Within rev-vdW-DF2//r²SCAN+rVV10, the reaction O-H* + Hf(OtBu)4 → O-Hf(OtBu)3* + tBuOH (Hf(OtBu)4 = tetrakis(tert-butoxo)hafnium) at a full inhibitor layer of aniline (bound by aniline + OH* → C6H6N* + H2O; 4.2 per nm²) on a-HfO2 with an OH site density of 6.7 sites/nm² (simulation cell cross-section 1.19 nm²) (remark: not checked against measurements; a surface atom is drawn up, over an unknown barrier; an unconfirmed saddle; crowded by its periodic images; one patch of a glass that a learned potential made) is found to have an Ea from the adsorbed state of 2.46 eV.